{"formula": "CaI₂/MoTe₂ bilayer", "xc": "r²SCAN+rVV10", "binding energy [meV/Å²]": 10.9, "spacing [Å]": 3.91, "interface dipole [eV]": -0.0751}
{"formula": "YOBr/WS₂ bilayer", "xc": "r²SCAN+rVV10", "binding energy [meV/Å²]": 13.6, "spacing [Å]": 3.46, "interface dipole [eV]": -0.0818}
{"formula": "PbI₂/Sb₂Te₂Se bilayer", "xc": "r²SCAN+rVV10", "binding energy [meV/Å²]": 10.7, "spacing [Å]": 3.75, "interface dipole [eV]": -0.0392}
{"formula": "PtSSe/WTeSe bilayer", "xc": "r²SCAN+rVV10", "binding energy [meV/Å²]": 16.1, "spacing [Å]": 3.50, "interface dipole [eV]": 0.0115}
{"formula": "YOBr/HfSeS bilayer", "xc": "r²SCAN+rVV10", "binding energy [meV/Å²]": 11.6, "spacing [Å]": 3.41, "interface dipole [eV]": -0.0675}
{"formula": "WSTe/WSeTe bilayer", "xc": "r²SCAN+rVV10", "binding energy [meV/Å²]": 18.0, "spacing [Å]": 3.98, "interface dipole [eV]": -0.0109}
{"formula": "LaOI on CdI2", "xc": "r²SCAN+rVV10", "binding energy [meV/Å²]": 9.27, "spacing [Å]": 3.86, "interface dipole [eV]": -0.00676}
{"formula": "Mo0.75W0.25Te2 on MoTeS", "xc": "r²SCAN+rVV10", "binding energy [meV/Å²]": 18.0, "spacing [Å]": 3.56, "interface dipole [eV]": -0.217}
{"formula": "TiNBr on InSe", "xc": "r²SCAN+rVV10", "binding energy [meV/Å²]": 10.6, "spacing [Å]": 3.54, "interface dipole [eV]": -0.0208}
{"formula": "LaOBr/WSi₂N₄ bilayer", "xc": "r²SCAN+rVV10", "binding energy [meV/Å²]": 14.4, "spacing [Å]": 3.38, "interface dipole [eV]": 0.0244}
{"formula": "LaOCl/phosphorene bilayer", "xc": "r²SCAN+rVV10", "binding energy [meV/Å²]": 12.8, "spacing [Å]": 3.41, "interface dipole [eV]": -0.102}
{"formula": "ZrNBr/MoSi₂N₄ bilayer", "xc": "r²SCAN+rVV10", "binding energy [meV/Å²]": 17.2, "spacing [Å]": 3.38, "interface dipole [eV]": 0.0223}
{"formula": "Ca(OH)₂/PtSe₂ bilayer", "xc": "r²SCAN+rVV10", "binding energy [meV/Å²]": 12.6, "spacing [Å]": 2.38, "interface dipole [eV]": -0.245}
{"formula": "ZrSeS/SnSe bilayer", "xc": "r²SCAN+rVV10", "remark": "unreliable, as it has next to no gap", "binding energy [meV/Å²]": 18.5, "spacing [Å]": 3.21, "interface dipole [eV]": 0.458}
{"formula": "SnO/PtO₂ bilayer", "xc": "r²SCAN+rVV10", "binding energy [meV/Å²]": 15.4, "spacing [Å]": 3.09}
{"formula": "MoSTe/MoSi₂N₄ bilayer", "xc": "r²SCAN+rVV10", "binding energy [meV/Å²]": 19.2, "spacing [Å]": 3.65, "interface dipole [eV]": 0.118}
{"formula": "YOI/ZrS₂ bilayer", "xc": "r²SCAN+rVV10", "binding energy [meV/Å²]": 12.0, "spacing [Å]": 3.53, "interface dipole [eV]": -0.107}
{"formula": "YOI/phosphorene bilayer", "xc": "r²SCAN+rVV10", "binding energy [meV/Å²]": 13.7, "spacing [Å]": 3.71, "interface dipole [eV]": -0.116}
{"formula": "SnSe/SnSe₂ bilayer", "xc": "r²SCAN+rVV10", "remark": "unreliable, as it has next to no gap", "binding energy [meV/Å²]": 18.9, "spacing [Å]": 3.27, "interface dipole [eV]": -0.511}
{"formula": "ZrNCl/MoTe₂ bilayer", "xc": "r²SCAN+rVV10", "binding energy [meV/Å²]": 14.0, "spacing [Å]": 3.63, "interface dipole [eV]": -0.0972}
{"formula": "MoS₂/Mo₀.₂₅W₀.₇₅S₂ bilayer", "xc": "r²SCAN+rVV10", "binding energy [meV/Å²]": 17.8, "spacing [Å]": 3.38, "interface dipole [eV]": 0.00591}
{"formula": "MoSSe on Mo0.25W0.75Te2", "xc": "r²SCAN+rVV10", "binding energy [meV/Å²]": 17.5, "spacing [Å]": 3.73, "interface dipole [eV]": 0.0570}
{"formula": "WTeS on SnSe2", "xc": "r²SCAN+rVV10", "binding energy [meV/Å²]": 15.3, "spacing [Å]": 3.39, "interface dipole [eV]": 0.00150}
{"formula": "PtS₂/HfS₂ bilayer", "xc": "r²SCAN+rVV10", "binding energy [meV/Å²]": 14.4, "spacing [Å]": 3.30, "interface dipole [eV]": -0.0142}
{"formula": "WS₂/GeH bilayer", "xc": "r²SCAN+rVV10", "binding energy [meV/Å²]": 10.1, "spacing [Å]": 2.66, "interface dipole [eV]": 0.000995}
{"formula": "GaSe on HfNI", "xc": "r²SCAN+rVV10", "binding energy [meV/Å²]": 13.6, "spacing [Å]": 3.75, "interface dipole [eV]": 0.0407}
{"formula": "MgBr₂/WTeSe bilayer", "xc": "r²SCAN+rVV10", "binding energy [meV/Å²]": 12.2, "spacing [Å]": 3.57, "interface dipole [eV]": -0.0909}
{"formula": "PtSeTe/PtSeS bilayer", "xc": "r²SCAN+rVV10", "binding energy [meV/Å²]": 15.7, "spacing [Å]": 3.47, "interface dipole [eV]": -0.407}
{"formula": "ZrS₃/InSe bilayer", "xc": "r²SCAN+rVV10", "binding energy [meV/Å²]": 13.9, "spacing [Å]": 3.43, "interface dipole [eV]": -0.000714}
{"formula": "WTeSe on WS2", "xc": "r²SCAN+rVV10", "binding energy [meV/Å²]": 17.7, "spacing [Å]": 3.47, "interface dipole [eV]": -0.00796}
{"formula": "SrFI/SnS bilayer", "xc": "r²SCAN+rVV10", "binding energy [meV/Å²]": 11.9, "spacing [Å]": 3.63, "interface dipole [eV]": -0.174}
{"formula": "PbO/SnSe bilayer", "xc": "r²SCAN+rVV10", "binding energy [meV/Å²]": 16.3, "spacing [Å]": 3.48, "interface dipole [eV]": -0.264}